tetragonal AlCu2Ir [P4mm, no. 99]; GGA-PBEsol; atomic volume: 12.5 A^3/atom
trigonal ordered Sn0.5Ge0.5 [P-3m1, no. 164], P = 1 GPa; GGA-PBEsol; atomic volume: 28.1 A^3/atom